At the r2SCAN meta-GGA level, SrTcGe (space group P4/nmm) shows an E_f of -0.31 eV per atom.
At the r2SCAN+U level, copper nickel titanium oxide (Cu2NiTiO4) (space group P2/m, monoclinic) shows an E_f of -1.75 eV per atom.
According to r2SCAN+U, manganese iron chloride (Mn2FeCl6) (space group P4_2/mnm, tetragonal) has an E_f of -1.48 eV per atom.
According to r2SCAN+rVV10, intermetallic Ba4Bi3 (space group I-43d, cubic) has an E_f of -1.17 eV per atom.
According to r2SCAN+U, TlFeMoF6 (space group I-4m2) has an E_f of -2.52 eV per atom.
At the HSEsol level, rubidium gold antimonide (Rb3Au3Sb2) (space group R-3m, rhombohedral) shows an E_f of -0.47 eV per atom.
According to r2SCAN meta-GGA, sodium titanium antimonide (NaTiSb) (space group P4/nmm, tetragonal) has an E_f of -0.53 eV per atom.
According to r2SCAN meta-GGA, intermetallic Zr2Nb7Cu (space group R-3m, rhombohedral) has an E_f of 0.05 eV per atom.
At the r2SCAN meta-GGA level, titanium cobalt antimonide (Ti6CoSb) (space group Pm-3, cubic) shows an E_f of -0.23 eV per atom.
At the r2SCAN meta-GGA level, intermetallic LiCeBi2 (space group P4/nmm, tetragonal) shows an E_f of -0.82 eV per atom.
In the lab, CuF2 (P21/c) shows a formation enthalpy of -126.9 kcal/mol (298 K). According to r2SCAN meta-GGA, copper(II) fluoride (CuF2) (space group Pna2_1, orthorhombic) has an E_f of -1.82 eV per atom.
At the r2SCAN+U level, sodium manganese fluoride (NaMnF5) (space group C2/c, monoclinic) shows an E_f of -2.70 eV per atom.